According to rev-vdW-DF2, adsorbed methanol (MeOH) on the bare (100) facet of ZrN (intact molecule, surface coverage 0.73 nm^-2) (remark: the program warned about an electronic state) has a shortest bond from adsorbate O to surface Zr of 2.39 angstrom.